Computed values

We ran hybrid DFT (HSE06) on CsInSe2 [I-4m2] (in the CsInTe2 lattice) (remark: without LO-TO splitting) and found that its highest phonon wavenumber at q = 0 (without LO–TO splitting) is 188 cm-1. When ScGeTe3 [P-31m] is calculated with rev-vdW-DF2 (remark: without LO-TO splitting), the highest phonon wavenumber at q = 0 (without LO–TO splitting) is 274 cm-1. We ran PET-MAD-S 1.6+D3(BJ) (machine-learned potential) on Zn4SSe2Te [I-42m] (remark: without LO-TO splitting) and found that its highest phonon wavenumber at q = 0 (without LO–TO splitting) is 297 cm-1. We ran PET-OMAD-S (machine-learned potential) on PtAlGe [F-43m] (in the PtAlSn lattice) (remark: without LO-TO splitting) and found that its highest phonon wavenumber at q = 0 (without LO–TO splitting) is 202 cm-1. We ran HSEsol on LaCuZnGa2 [I-4m2] (remark: without LO-TO splitting) and found that its highest phonon wavenumber at q = 0 (without LO–TO splitting) is 219 cm-1. We ran hybrid DFT (HSE06) on TaNbWMo [I4/mmm] (-1.5% biaxial strain in the (001) plane) (remark: without LO-TO splitting) and found that its highest phonon wavenumber at q = 0 (without LO–TO splitting) is 267 cm-1. When ZrAl2Ga [I4/mmm] is calculated with PET-OMAD-S (machine-learned potential) (remark: without LO-TO splitting), the highest phonon wavenumber at q = 0 (without LO–TO splitting) is 300 cm-1. We ran DFT (PBEsol) on K2LuInO4 [P2/m] (remark: without LO-TO splitting) and found that its highest phonon wavenumber at q = 0 (without LO–TO splitting) is 504 cm-1. We ran DFT (PBEsol) on NaAlSiSe4 [I-4] (in the AgAlSiSe4 lattice) (remark: without LO-TO splitting) and found that its highest phonon wavenumber at q = 0 (without LO–TO splitting) is 435 cm-1. When ThCdNAs [R-3m] (+1.5% uniaxial strain along [11-20], other dimensions held) is calculated with hybrid DFT (HSE06) (remark: without LO-TO splitting), the highest phonon wavenumber at q = 0 (without LO–TO splitting) is 557 cm-1. When Sc4InAl2N7 [R3m] is calculated with DFT (PBEsol) (remark: without LO-TO splitting), the highest phonon wavenumber at q = 0 (without LO–TO splitting) is 709 cm-1. When Mn2B2Si [Cmmm] (under biaxial strain of -1.6% in the (001) plane) is calculated with DFT (PBEsol) (remark: without LO-TO splitting), the highest phonon wavenumber at q = 0 (without LO–TO splitting) is 1003 cm-1. When AlIn3P3Sb [Pm] (uniaxial strain ∥ [100]: +2.4%) is calculated with DFT (PBEsol) (remark: without LO-TO splitting), the highest phonon wavenumber at q = 0 (without LO–TO splitting) is 409 cm-1. We ran PET-MAD-S 1.6 (machine-learned potential) on LiInAs [P-3m1] (remark: without LO-TO splitting) and found that its highest phonon wavenumber at q = 0 (without LO–TO splitting) is 336 cm-1. We ran DFT (r2SCAN) on NbRuPtPd [Pmmm] (remark: doubtful: differences from other cells or methods may come from unequal k-meshes, smearings or other settings; without LO-TO splitting) and found that its highest phonon wavenumber at q = 0 (without LO–TO splitting) is 211 cm-1. We ran DFT (r2SCAN) on Si-III (uniaxial strain ∥ [111]: +2.4%) (remark: without LO-TO splitting) and found that its highest phonon wavenumber at q = 0 (without LO–TO splitting) is 448 cm-1. Experiment gives unstrained Si (Fd-3m) a highest zone-centre phonon of 523 cm⁻¹ (298 K, Raman scattering).